Within harmonic transition-state theory on r²SCAN+rVV10//rev-vdW-DF2, the dissociation of adsorbed CH3CO into adsorbed CH3C and O on Ru(0001) (remark: the same calculation in rev-vdW-DF2 missed its lab check on barriers) is found to have a log10 of the forward rate constant in s⁻¹ (200 °C) of 3.4, a log10 of the forward rate constant in s⁻¹ (300 °C) of 5.0, a log10 of the forward rate constant in s⁻¹ (400 °C) of 6.0 and a log10 of the backward rate constant in s⁻¹ (300 °C, per site at unit coverages) of -6.8.
Within harmonic transition-state theory on optB88-vdW//rev-vdW-DF2, the splitting of surface-bound Si2H6 into 2 surface-bound SiH3 fragments on the (110) face of molybdenum already carrying 4.5 N(CH3)2 per square nanometer (supercell area of 1.12 nm²) (remark: the same calculation in rev-vdW-DF2 missed its lab check on clean surfaces' barriers; it may split as it lands; only an estimate, as no saddle converged) is found to have a log10 of the forward rate constant in s⁻¹ (200 °C) of -0.8, a log10 of the forward rate constant in s⁻¹ (300 °C) of 1.0 and a log10 of the forward rate constant in s⁻¹ (400 °C) of 2.3.
dissociation of adsorbed CH3Cl into CH3* and Cl* on Si-terminated NbSi2(10-12) was studied in harmonic transition-state theory on optB88-vdW//rev-vdW-DF2 (remark: the same calculation in rev-vdW-DF2 missed its lab check on barriers), where its log10 of the forward rate constant in s⁻¹ (200 °C) equals 7.5, its log10 of the forward rate constant in s⁻¹ (300 °C) equals 8.6, its log10 of the forward rate constant in s⁻¹ (400 °C) equals 9.4, its log10 of the backward rate constant in s⁻¹ (300 °C, per site at unit coverages) equals -7.6 and its log10 of the reaction probability per collision from the gas (300 °C) equals -3.3.
Within harmonic transition-state theory on r²SCAN+rVV10//rev-vdW-DF2, dissociation of adsorbed SiBr3N(CH3)2 into SiBr2N(CH3)2* and Br* on Si-terminated t-MoSi2(112) (tetragonal) (remark: the same calculation in rev-vdW-DF2 missed its lab check on barriers) is found to have a log10 of the forward rate constant in s⁻¹ (200 °C) of 5.6, a log10 of the forward rate constant in s⁻¹ (300 °C) of 6.9, a log10 of the forward rate constant in s⁻¹ (400 °C) of 7.8, a log10 of the backward rate constant in s⁻¹ (300 °C, per site at unit coverages) of -7.5 and a log10 of the reaction probability per collision from the gas (300 °C) of -3.1.